Simulation summary

At the r2SCAN level, the hexagonal YThCu₆Be₄(11-22) surface [P6/mmm] shows an electron work function of 3.66 eV. According to r2SCAN, the hexagonal Hf₂Zr₅B₄N₄(10-18) surface [P6₃/mmc] has an electron work function of 3.91 eV. At the r2SCAN level, the tetragonal Sc₂BiAs(001) surface [P4/nmm] shows an electron work function of 4.43 eV. At the r2SCAN level, the rhombohedral Ti₂Mo₂Tc₂Al(01-12) surface [R-3m] shows an electron work function of 3.66 eV. At the r2SCAN level, the (0001) surface of ZrAuZn [P63/mmc] shows an electron work function of 3.35 eV. At the r2SCAN level, the hexagonal Na₃IrAu₂Sn₃(10-10) surface [P-62m] shows an electron work function of 3.09 eV. According to r2SCAN, the orthorhombic AgTiRuO₆(010) surface [Cmmm] has an electron work function of 6.74 eV. According to r2SCAN, the tetragonal NiRh₂Pt₂(103) surface [I4/mmm] has an electron work function of 4.91 eV. According to r2SCAN, the orthorhombic Ti₂Si(150) surface [Immm] has an electron work function of 4.04 eV. At the r2SCAN level, the (061) surface of Sc5Ir4Ga [Cmmm] shows an electron work function of 3.72 eV. According to r2SCAN, the tetragonal LiMgAl₂(213) surface [I4/mmm] has an electron work function of 3.73 eV. According to r2SCAN, the orthorhombic Ca₃AlGe₂(001) surface [Pnma] has an electron work function of 3.39 eV. According to r2SCAN, the hexagonal La₂Y₃Ge₃(0001) surface [P6₃/mcm] has an electron work function of 2.16 eV. At the r2SCAN level, the orthorhombic Co₉GeSi₂(001) surface [Pmmn] shows an electron work function of 4.82 eV. According to r2SCAN, the (211) surface of ZrTaOs2 [Fm-3m] has an electron work function of 3.91 eV. At the r2SCAN level, the monoclinic NaTcO₃(11-1) surface [P2₁/m] shows an electron work function of 4.72 eV.